anatase TiO2 [I41/amd], N on O's site, net spin 1 μB at charge +2 and 0 μB at charge +1, in a metastable form at charge +1 / r²SCAN + one-dimensional multiphonon theory with HSE06 coupling (remark: one charge is never the lowest (negative U); it has rearranged away from the named sites; a lower electronic state was found; one vibration describes it poorly; other routes probably dominate; depends on where the coupling is taken; such values missed their lab check badly, and real capture can be far faster) / direct non-radiative multiphonon capture cross-section for electrons at 300 K, defect initially in charge state +2: 4.3e-18 cm²
wurtzite AlN [P63mc], Ga on Al's site next to a vacancy of N, net spin 0 μB at charge +3 and 1 μB at charge +2 / HISS + one-dimensional multiphonon theory with HSE06 coupling (remark: other routes probably dominate; the repulsion is overstated; such values missed their lab check badly, and real capture can be far faster) / σ_p(T = 300 K) for direct multiphonon capture of a hole at a defect of charge +2: 1.1e-21 cm²
InGaZnO₄ (indium gallium zinc oxide) [P2/m], complex of a zinc-site vacancy and a substitutional nitrogen impurity at the oxygen site (VZn–NO), ordered-cation cell, O site, neighbours 2 Ga + 2 Zn, d_avg = 2.03 Å, M = 0 μB (q = -1), M = 1 μB (q = -2), metastable at q = -1 / DD-r²SCAN + one-dimensional multiphonon theory with HSE06 coupling (remark: one charge is never the lowest (negative U); a lower electronic state was found; near or past the s-wave limit, so it only shows fast capture; such values missed their lab check badly, and real capture can be far faster) / σ_p(T = 300 K) for direct multiphonon capture of a hole at a defect of charge -2: 6.5e-14 cm²
wurtzite gallium mononitride [P6₃mc], complex of a substitutional lithium impurity at the gallium site and a substitutional aluminum impurity at the gallium site (LiGa–AlGa), M_tot = 2 μ_B at q = 0, M_tot = 1 μ_B at q = -1 / HSE06 + one-dimensional multiphonon theory (remark: the carrier changes its orbital on the way; from an extrapolated curve; near or past the s-wave limit, so it only shows fast capture; such values missed their lab check badly, and real capture can be far faster) / σ_p(T = 300 K) for direct multiphonon capture of a hole at a defect of charge -1: 6e-13 cm² / σ_p(T = 150 K) for direct multiphonon capture of a hole at a defect of charge -1: 1.2e-12 cm² / σ_p(T = 450 K) for direct multiphonon capture of a hole at a defect of charge -1: 3.9e-13 cm² / C_p (300 K, direct multiphonon capture, defect charge q = -1 before capture): 6e-06 cm³/s / thermal activation energy of σ_p near 300 K, hole capture by the defect in charge state -1: -0.03 eV
monoclinic hafnium dioxide [P2₁/c], complex of a hydrogen interstitial and an oxygen-site vacancy (Hᵢ–V_O), O site type: 3 × Hf at mean 2.08 Å, spin polarization 1 μB at q = +2 and 0 μB at q = +1, metastable minimum used for q = +2 / HISS + one-dimensional multiphonon theory with HSE06 coupling (remark: one charge is never the lowest (negative U); the pair isn't bound at some charges; the carrier changes its orbital on the way; the host also self-traps holes; such values missed their lab check badly, and real capture can be far faster) / σ_p(T = 300 K) for direct multiphonon capture of a hole at a defect of charge +1: 4.8e-18 cm²
bixbyite indium sesquioxide, substitutional manganese impurity at the indium site (MnIn), In site type: 6 × O at mean 2.18 Å, spin polarization 3 μB at q = +1 and 4 μB at q = 0, metastable minimum used for q = 0 / HSE06 + one-dimensional multiphonon theory (remark: other routes probably dominate; depends on where the coupling is taken; such values missed their lab check badly, and real capture can be far faster) / direct non-radiative multiphonon capture cross-section for electrons at 300 K, defect initially in charge state +1: 2.5e-16 cm² / direct non-radiative multiphonon capture cross-section for electrons at 150 K, defect initially in charge state +1: 2.1e-16 cm² / direct non-radiative multiphonon capture cross-section for electrons at 450 K, defect initially in charge state +1: 2.9e-16 cm² / nonradiative electron capture coefficient at 300 K, direct multiphonon emission, for a center initially in charge state +1: 6.4e-09 cm³/s / E_σ for electron capture near 300 K, initial charge state q = +1: 0.01 eV
4H-carborundum, complex of a substitutional magnesium impurity at the silicon site and a substitutional boron impurity at the carbon site (MgSi–BC), kk configuration on the C and Si sublattices, M = 2 μ_B (q = +1) and 1 μ_B (q = 0), metastable structure at q = 0 / r²SCAN + one-dimensional multiphonon theory with HSE06 coupling (remark: one charge is never the lowest (negative U); from an extrapolated curve; other routes probably dominate; such values missed their lab check badly, and real capture can be far faster) / direct non-radiative multiphonon capture cross-section for electrons at 300 K, defect initially in charge state +1: 6.7e-16 cm²
wurtzite zinc monoxide [P6₃mc], substitutional carbon impurity at the oxygen site (CO), M_tot = 3 μ_B at q = +1, M_tot = 2 μ_B at q = 0 / HISS + one-dimensional multiphonon theory with HSE06 coupling (remark: one charge is never the lowest (negative U); the carrier changes its orbital on the way; from an extrapolated curve; other routes probably dominate; depends on where the coupling is taken; such values missed their lab check badly, and real capture can be far faster) / direct non-radiative multiphonon capture cross-section for electrons at 300 K, defect initially in charge state +1: 1.7e-17 cm²
diamond cubic elemental silicon [Fd3̄m], complex of substitutional selenium and substitutional boron (SeSi–BSi), M_tot = 0 μ_B at q = +1, M_tot = 1 μ_B at q = 0 / DD-r²SCAN + one-dimensional multiphonon theory with HSE06 coupling (remark: from an extrapolated curve; other routes probably dominate; such values missed their lab check badly, and real capture can be far faster) / direct non-radiative multiphonon capture cross-section for electrons at 300 K, defect initially in charge state +1: 1.1e-18 cm²
β-trisilicon tetranitride, complex of a nitrogen-site vacancy and a substitutional carbon impurity at the nitrogen site (VN–CN), first N site 3-coordinate by Si, mean 1.73 Å, second N site 3-coordinate by Si, mean 1.74 Å, spin-only moments 0 μB (charge +2) and 1 μB (charge +1), charge +1 in a higher-lying local minimum / HISS + one-dimensional multiphonon theory with HSE06 coupling (remark: one charge is never the lowest (negative U); such values missed their lab check badly, and real capture can be far faster) / σ_p(T = 300 K) for direct multiphonon capture of a hole at a defect of charge +1: 4.3e-18 cm²
hexagonal La2O3 [P-3m1], Ge on La's site, net spin 1 μB at charge -2 and 0 μB at charge -3 / DD-r²SCAN + one-dimensional multiphonon theory with HSE06 coupling (remark: one charge is never the lowest (negative U); it has rearranged away from the named sites; such values missed their lab check badly, and real capture can be far faster) / direct non-radiative multiphonon capture cross-section for electrons at 300 K, defect initially in charge state -2: 3e-18 cm²
HfSiO₄ (hafnium(IV) silicate) [I4₁/amd], substitutional nitrogen impurity at the oxygen site (NO), M_tot = 0 μ_B at q = +1, M_tot = 1 μ_B at q = 0 / HISS + one-dimensional multiphonon theory with HSE06 coupling (remark: one charge is never the lowest (negative U); the same atoms are lower as another defect; the spin is unsure; a lower electronic state was found; the carrier changes its orbital on the way; one vibration describes it poorly; other routes probably dominate; such values missed their lab check badly, and real capture can be far faster) / σ_p(T = 300 K) for direct multiphonon capture of a hole at a defect of charge 0: 7.2e-19 cm²
zinc-blende indium monophosphide, antisite indium on the phosphorus sublattice (InP), M_tot = 3 μ_B at q = +1, M_tot = 2 μ_B at q = 0 / HISS + one-dimensional multiphonon theory with HSE06 coupling (remark: such values missed their lab check badly, and real capture can be far faster) / σ_p(T = 300 K) for direct multiphonon capture of a hole at a defect of charge 0: 4.4e-19 cm²
quartz (silicon(IV) oxide) [P3₂21], complex of a substitutional phosphorus impurity at the silicon site and a substitutional magnesium impurity at the silicon site (PSi–MgSi), M_tot = 0 μ_B at q = +1, M_tot = 1 μ_B at q = 0, metastable state at q = 0 / HSE06 + one-dimensional multiphonon theory (remark: it has rearranged away from the named sites; a lower electronic state was found; one vibration describes it poorly; such values missed their lab check badly, and real capture can be far faster) / σ_p(T = 300 K) for direct multiphonon capture of a hole at a defect of charge 0: 1.6e-24 cm² / σ_p(T = 450 K) for direct multiphonon capture of a hole at a defect of charge 0: 3.6e-21 cm² / C_p (300 K, direct multiphonon capture, defect charge q = 0 before capture): 9.4e-18 cm³/s
zinc-blende gallium monoarsenide [F4̄3m], complex of a hydrogen interstitial and antisite gallium on the arsenic sublattice (Hᵢ–Ga_As), M_tot = 1 μ_B at q = 0, M_tot = 0 μ_B at q = -1 / HISS + one-dimensional multiphonon theory with HSE06 coupling (remark: from an extrapolated curve; other routes probably dominate; such values missed their lab check badly, and real capture can be far faster) / σ_p(T = 300 K) for direct multiphonon capture of a hole at a defect of charge -1: 2.1e-15 cm²
β-gallia, substitutional cobalt impurity at the gallium site (CoGa), Ga site type: 6 × O at mean 2.00 Å, spin polarization 0 μB at q = 0 and 1 μB at q = -1, metastable minimum used for q = -1 / HISS + one-dimensional multiphonon theory with HSE06 coupling (remark: the spin is unsure; a lower electronic state was found; a real capture probably passes through an excited state; other routes probably dominate; depends on where the coupling is taken; such values missed their lab check badly, and real capture can be far faster) / direct non-radiative multiphonon capture cross-section for electrons at 300 K, defect initially in charge state 0: 4.8e-18 cm²
monoclinic zirconium oxide [P2₁/c], substitutional gold impurity at the zirconium site (AuZr), M_tot = 1 μ_B at q = -2, M_tot = 0 μ_B at q = -3, metastable state at q = -3 / r²SCAN + one-dimensional multiphonon theory with HSE06 coupling (remark: depends on where the coupling is taken; such values missed their lab check badly, and real capture can be far faster) / direct non-radiative multiphonon capture cross-section for electrons at 300 K, defect initially in charge state -2: 2.2e-17 cm²
alpha-Al2O3 [R-3c], interstitial Fe, net spin 0 μB at charge +2 and 1 μB at charge +1, in a metastable form at charge +1 / r²SCAN + one-dimensional multiphonon theory with HSE06 coupling (remark: the spin is unsure; a lower electronic state was found; a real capture probably passes through an excited state; from an extrapolated curve; other routes probably dominate; depends on where the coupling is taken; such values missed their lab check badly, and real capture can be far faster) / direct non-radiative multiphonon capture cross-section for electrons at 300 K, defect initially in charge state +2: 6.1e-16 cm²
c-boron nitride, substitutional nickel impurity at the boron site (NiB), M_tot = 2 μ_B at q = -1, M_tot = 1 μ_B at q = -2 / HSE06 + one-dimensional multiphonon theory (remark: such values missed their lab check badly, and real capture can be far faster) / direct non-radiative multiphonon capture cross-section for electrons at 300 K, defect initially in charge state -1: 7.9e-18 cm² / direct non-radiative multiphonon capture cross-section for electrons at 150 K, defect initially in charge state -1: 1.2e-18 cm² / direct non-radiative multiphonon capture cross-section for electrons at 450 K, defect initially in charge state -1: 1.9e-17 cm² / nonradiative electron capture coefficient at 300 K, direct multiphonon emission, for a center initially in charge state -1: 1.4e-10 cm³/s / E_σ for electron capture near 300 K, initial charge state q = -1: 0.06 eV
HfZrO₄ (hafnium zirconate) [Pc], complex of a hydrogen interstitial and a substitutional aluminum impurity at the zirconium site (Hᵢ–Al_Zr), M_tot = 1 μ_B at q = -1, M_tot = 0 μ_B at q = -2, metastable state at q = -1 / HISS + one-dimensional multiphonon theory with HSE06 coupling (remark: one charge is never the lowest (negative U); such values missed their lab check badly, and real capture can be far faster) / direct non-radiative multiphonon capture cross-section for electrons at 300 K, defect initially in charge state -1: 2e-17 cm²
rutile tin(IV) oxide [P4₂/mnm], oxygen-site vacancy (VO), M_tot = 1 μ_B at q = +1, M_tot = 0 μ_B at q = 0 / r²SCAN + one-dimensional multiphonon theory with HSE06 coupling (remark: other routes probably dominate; such values missed their lab check badly, and real capture can be far faster) / σ_p(T = 300 K) for direct multiphonon capture of a hole at a defect of charge 0: 2.8e-22 cm²
zinc-blende gallium monophosphide [F4̄3m], native gallium interstitial (Gaᵢ), M_tot = 1 μ_B at q = +2, M_tot = 0 μ_B at q = +1, metastable state at q = +1 / DD-r²SCAN + one-dimensional multiphonon theory with HSE06 coupling (remark: other routes probably dominate; such values missed their lab check badly, and real capture can be far faster) / σ_p(T = 300 K) for direct multiphonon capture of a hole at a defect of charge +1: 4e-24 cm²
alpha-quartz germanium oxide, germanium-site vacancy (VGe), M_tot = 0 μ_B at q = 0, M_tot = 1 μ_B at q = -1, metastable state at q = -1 / HISS + one-dimensional multiphonon theory with HSE06 coupling (remark: one charge is never the lowest (negative U); such values missed their lab check badly, and real capture can be far faster) / direct non-radiative multiphonon capture cross-section for electrons at 300 K, defect initially in charge state 0: 3e-16 cm²